First-principles data

r²SCAN+D4 gives GeSiSe3 (space group #14) a formation energy of -0.28 eV per atom.
r²SCAN+rVV10 gives Ga4SbAs2P (space group Pmn21) a formation energy of -0.37 eV per atom.